Computed values

LAK predicts that a neutral silicon-site vacancy (4-fold site) in gamma-trisilicon tetranitride (supercell size: 28 atoms, chemical potential limit: N-rich) (remark: doubtful: it includes the strain energy of another functional's geometry) has a formation energy of 6.58 eV.
rev-vdW-DF2 gives a neutral aluminum-site vacancy (site 2 of 3) in MoAl5 [P6322, no. 182] (supercell size: 48 atoms, chemical potential limit: Al-rich) (remark: doubtful: it includes the strain energy of another functional's geometry) a formation energy of 1.73 eV.
MACE-MPA-0+D3(BJ) (machine-learned potential) gives a neutral nitrogen-site vacancy (next to 3 Si) in ordered Ge0.5Si2.5N4 [I-4, no. 82] (pure-element reservoirs, 28-atom supercell) a formation energy of 4.67 eV.
DFT-PBEsol predicts that a neutral S vacancy (site 6 of 6) in Cd2HgS3 [P3m1] (36-atom cell, from the pure elements) has a formation energy of 2.72 eV.
DFT-PBEsol predicts that neutral indium on the gallium site (site 1 of 4) in ordered In0.5Ga0.5N [P3m1, no. 156] (pure-element reservoirs, 48-atom supercell) (remark: doubtful: it includes the strain energy of another functional's geometry) has a formation energy of 1.14 eV.
DFT (r2SCAN) predicts that a neutral Ge-on-Si antisite (site 2 of 9) in GeSi9 [Cm] (30-atom cell, Si-rich) (remark: doubtful) has a formation energy of -0.02 eV.
PET-MAD-S 1.6 (machine-learned potential) predicts that the neutral fluorine interstitial in InGa2As3 [P3m1, no. 156] (pure-element reservoirs, 24-atom supercell) has a formation energy of -2.41 eV.
DFT-PBE gives the neutral nitrogen self-interstitial in YScGaN3 [P3m1, no. 156] (pure-element reservoirs, 24-atom supercell) a formation energy of 3.00 eV.